Simulation summary

Ni12Ca [I4/mmm, no. 139] by r²SCAN => mean Bader basin volume (Ca) 11.7 Å³, mean Bader basin volume (Ni) 11.9 Å³
dipotassium hexafluorostannate [P-3m1, no. 164] by r²SCAN => mean Bader basin volume (K) 18.8 Å³, mean Bader basin volume (Sn) 9.2 Å³, mean Bader basin volume (F) 15.1 Å³
Co3SrSi2 [P6/mmm, no. 191] by r²SCAN => states at the Fermi level per eV per atom of its element (Sr 4d) 0.22, states at the Fermi level per eV per atom of its element (Co 3d) 0.59, states at the Fermi level per eV per atom of its element (Si 3p) 0.20
SnInAgSe3 [Cmcm, no. 63] by r2SCAN+rVV10 => electron mass (along a) 0.28 m_e, electron mass (along b) 0.44 m_e, electron mass (along c) 0.44 m_e
V2Nb4Si5 [Ibam, no. 72] by r²SCAN => interband ε2 (0.5 eV) 80, interband ε2 (0.75 eV) 53, interband ε2 (1 eV) 36, interband ε2 (1.25 eV) 31, interband ε2 (1.5 eV) 23, interband ε2 (2 eV) 19
TaScBa2S6 [R-3m, no. 166] by r2SCAN with spin–orbit coupling => valence spin splitting 0.00 meV, valence spin splitting coefficient α 0.00 eV Å, conduction spin splitting 0.00 meV, conduction spin splitting coefficient α 0.00 eV Å
Fe3Pd4 [C2/m] by r²SCAN => mean Bader charge (Fe) 0.53 e, mean Bader charge (Pd) -0.40 e
TaCs2SeCl5 [I4mm, no. 107] by r2SCAN+rVV10 shifted to the HSE06 gap => refractive index at 589 nm (across c) 1.93, refractive index at 589 nm (along c) 2.26